Relaxed structures from a DFT study of Fe in place of Ti paired with a vacancy of O at the 180° domain wall on (100) in tetragonal BaTiO3

They can include metastable forms and reference structures, such as a clean host or a free molecule. Learned potentials proposed many of the starting structures, and made any amorphous part.

The defect with the wall at one place (Ba36FeO107Ti35, charge +1, net moment 5 μB), relaxed in r2SCAN+rVV10:
179
Lattice="8.3186 0 0 0 7.8106 0 -0.0004 0 35.1627" pbc="T T T"
O 2.057 1.972 0.006
O 6.215 1.972 0.005
O 2.056 5.877 0.005
O 6.215 5.877 0.005
Ti 1.925 1.973 1.938
Ti 6.083 1.972 1.936
Ti 1.925 5.878 1.924
Ti 6.083 5.878 1.939
O 2.106 0.018 1.958
O 6.264 0.019 1.956
O 0.096 1.972 1.956
O 4.254 1.972 1.956
O 2.106 3.925 1.958
O 6.264 3.924 1.956
O 0.096 5.877 1.955
O 4.253 5.877 1.956
Ba 4.085 0.021 3.894
Ba 8.238 0.021 3.893
O 2.107 1.972 3.918
O 6.265 1.972 3.914
Ba 4.085 3.923 3.894
Ba 8.238 3.923 3.893
O 2.108 5.877 3.913
O 6.265 5.877 3.914
Ti 1.928 1.972 5.838
Ti 6.085 1.972 5.835
Ti 1.926 5.877 5.804
Ti 6.083 5.877 5.84
O 2.107 0.018 5.871
O 6.265 0.02 5.866
O 0.103 1.972 5.858
O 4.26 1.972 5.86
O 2.107 3.926 5.871
O 6.265 3.924 5.866
O 0.103 5.877 5.855
O 4.258 5.877 5.858
Ba 4.097 0.026 7.797
Ba 8.24 0.026 7.793
O 2.112 1.972 7.834
O 6.278 1.972 7.82
Ba 4.097 3.918 7.797
Ba 8.24 3.918 7.793
O 2.116 5.878 7.812
O 6.271 5.877 7.822
Ti 6.103 1.973 9.743
Ti 1.931 5.876 9.66
Ti 6.09 5.878 9.75
O 2.118 0.017 9.786
O 6.276 0.018 9.775
O 0.112 1.972 9.777
Ti 1.938 1.971 9.752
O 4.273 1.972 9.767
O 2.118 3.929 9.786
O 6.276 3.924 9.775
O 0.111 5.877 9.756
O 4.263 5.877 9.768
Ba 4.132 0.044 11.7
Ba 8.236 0.028 11.713
O 6.287 1.971 11.722
Ba 4.132 3.901 11.7
Ba 8.236 3.917 11.712
O 2.118 5.878 11.69
O 6.268 5.876 11.738
O 2.139 1.972 11.767
Ti 2.014 5.878 13.454
O 6.272 0.012 13.665
O 0.145 1.972 13.678
Ti 1.966 1.974 13.707
O 4.279 1.972 13.672
Ti 6.102 1.973 13.674
O 6.272 3.93 13.664
O 0.204 5.877 13.734
O 4.196 5.877 13.725
Ti 6.065 5.878 13.693
O 2.162 3.987 13.795
O 2.162 7.766 13.795
Ba 8.243 0.027 15.64
O 2.15 1.972 15.613
O 6.283 1.971 15.615
Ba 8.243 3.917 15.64
O 6.275 5.876 15.589
Ba 4.168 0.053 15.669
Ba 4.168 3.892 15.67
O 2.122 3.962 17.46
O 0.035 5.877 17.528
O 4.301 5.877 17.531
O 2.122 7.793 17.46
O 6.28 0.03 17.575
O 0.117 1.972 17.573
Ti 1.944 1.972 17.576
O 4.281 1.972 17.593
Ti 6.115 1.973 17.621
O 6.28 3.913 17.575
Ti 6.156 5.878 17.602
Fe 1.93 5.877 17.775
Ba 4.092 0.006 19.532
Ba 8.257 0.014 19.539
O 2.12 1.972 19.493
O 6.289 1.972 19.53
Ba 4.092 3.938 19.532
Ba 8.258 3.93 19.539
O 6.27 5.877 19.526
O 2.105 5.878 19.613
O 2.114 0.025 21.498
O 6.274 0.02 21.483
O 0.11 1.972 21.48
Ti 1.936 1.972 21.507
O 4.261 1.972 21.474
Ti 6.09 1.972 21.503
O 2.114 3.919 21.497
O 6.274 3.924 21.483
O 0.09 5.877 21.51
Ti 1.921 5.877 21.544
O 4.267 5.877 21.496
Ti 6.095 5.877 21.509
O 2.062 1.972 23.441
O 6.219 1.972 23.438
O 6.219 5.877 23.445
Ba 4.141 0.021 23.452
Ba 8.294 0.026 23.456
Ba 4.141 3.924 23.452
Ba 8.294 3.919 23.456
O 2.06 5.877 23.459
O 2.01 0.02 25.399
O 6.168 0.02 25.396
Ti 2.193 1.973 25.41
O 4.022 1.972 25.404
Ti 6.348 1.973 25.412
O 8.178 1.972 25.406
O 2.01 3.924 25.399
O 6.168 3.923 25.396
Ti 2.193 5.878 25.421
O 4.022 5.877 25.409
Ti 6.351 5.878 25.41
O 8.179 5.877 25.407
Ba 0.036 0.02 27.356
Ba 4.198 0.021 27.357
O 2.013 1.972 27.353
O 6.17 1.972 27.352
Ba 0.036 3.924 27.356
Ba 4.198 3.924 27.357
O 2.01 5.877 27.357
O 6.171 5.877 27.354
O 2.015 0.019 29.307
O 6.175 0.019 29.306
Ti 2.196 1.973 29.305
O 4.019 1.972 29.306
Ti 6.356 1.973 29.305
O 8.179 1.972 29.305
O 2.015 3.924 29.307
O 6.175 3.924 29.306
Ti 2.196 5.878 29.306
O 4.019 5.877 29.306
Ti 6.356 5.878 29.305
O 8.179 5.877 29.306
Ba 0.035 0.02 31.255
Ba 4.196 0.02 31.255
O 2.01 1.972 31.259
O 6.17 1.972 31.258
Ba 0.035 3.924 31.255
Ba 4.196 3.924 31.255
O 2.009 5.877 31.259
O 6.169 5.877 31.259
O 2.006 0.019 33.216
O 6.165 0.019 33.215
Ti 2.188 1.972 33.199
O 4.017 1.972 33.205
Ti 6.347 1.973 33.198
O 8.176 1.972 33.205
O 2.006 3.925 33.216
O 6.165 3.924 33.215
Ti 2.188 5.877 33.194
O 4.016 5.877 33.205
Ti 6.348 5.878 33.199
O 8.177 5.877 33.206
Ba 4.134 0.02 35.155
Ba 8.291 0.021 35.155
Ba 4.134 3.925 35.155
Ba 8.291 3.924 35.155
